Calculations on trigonal ScYSe$_{2}$ (space group P$\bar{3}$m1) with r²SCAN+SOC yield a heat of formation of -1.89 eV/atom.